{"compound": "SrCaHf2O6", "space_group": "P4/mmm", "method": "DFT (LDA)", "calculated minimum direct energy gap [eV]": 3.923}
{"compound": "calcium dihydride", "space_group": "Fm-3m", "method": "PET-MAD-S 1.6 (machine-learned potential)", "lowest ω_opt(Γ) (< 0 if imaginary) [cm-1]": 725.1}
{"compound": "Al2SeS", "space_group": "P-6m2", "method": "PBE+D3(BJ)", "D_calc [g cm⁻³]": 2.982, "mean nearest-neighbour distance [Å]": 2.383, "unit-cell edge length a [Å]": 3.638, "lattice constant c [Å]": 16.03, "average distance from the Al site to its 4 nearest neighbors [Å]": 2.428}
{"compound": "Br2Cl3F3", "space_group": "Cm", "system": "biaxially strained by +0.75% in the (001) plane", "method": "PBE+D3(BJ)", "direction-averaged hole mass mh (harmonic mean) [mₑ]": 3.415, "strain energy [meV/atom]": -0.011, "⟨σ∥⟩ (tension positive) [GPa]": 0.112}